First-principles data

compound  case  functional  remark  result
Co substituting for Sc at the Σ5 (210)[001] symmetric tilt grain boundary in L1_2-Al3Sc  most compressed Sc substitutional site, solute coverage 1/1.12 nm⁻²  r2SCAN  not checked against measurements; the solute relaxes over 1 Å off that site  segregation energy relative to a substitutional site in bulk Al3Sc (negative = favorable segregation) -1.09 eV
Cl substituting for Al at the coincidence interface of Al3Sc(111) with Si-terminated 3C-SiC(111)  solute coverage 1 atom per 1.16 nm², 4:13 coincidence cell, 13.9° rotation, SiC strained 4.1% and 4.1%  PBEsol  not checked against measurements; an idealized interface, with no sites tried inside the SiC  energy change on moving the solute from a substitutional site in bulk Al3Sc to the most stable segregation site -1.34 eV
Cl replacing Sc at the coincidence heterointerface of Al3Sc(111) and the N-terminated (0001) face of WC-prototype TaN  solute coverage 1 atom per 0.87 nm², 1:4 coincidence cell, 0° rotation, TaN strained -1.6% and -1.6%  r2SCAN  not checked against measurements; an idealized interface, with no sites tried inside the TaN  energy change on moving the solute from a substitutional site in bulk Al3Sc to the most stable segregation site -1.20 eV
sulfur on Al sites in the Al3Sc(111) / Ti-terminated TiN(111) coincidence interface  solute coverage 1 atom per 0.87 nm², 1:4 coincidence cell, 0° rotation, TiN strained -3.4% and -3.4%  RPBE  not checked against measurements; an idealized interface, with no sites tried inside the TiN  energy change on moving the solute from a substitutional site in bulk Al3Sc to the most stable segregation site -0.70 eV
Cl substituting for Al at the coincidence interface of Al3Sc(111) with two sheets of graphene  one solute atom per 0.87 nm², matched at 3:16 surface cells, rotated by 30°, graphene strained by 1.8% and 1.8%  RPBE+D4  not checked against measurements; an idealized interface, with no sites tried inside the graphene; the solute relaxes over 1 Å off that site  energy change on moving the solute from a substitutional site in bulk Al3Sc to the most stable segregation site -2.35 eV
substitutional Si on Sc sites at the Al3Sc(111)/O-terminated α-quartz SiO2(0001) coincidence interface  solute replacing Sc, d = 2.0 Å from the interface plane, solute density 1/0.87 nm⁻², coincidence cell 3:4, twist 30°, ε(SiO2) = 1.7%, 1.7%  r2SCAN  not checked against measurements; an idealized interface, with no sites tried inside the SiO2; the partner has distorted; a lower structure may exist; the solute relaxes over 1 Å off that site  segregation energy relative to a substitutional site in bulk Al3Sc (negative = favorable segregation) -1.21 eV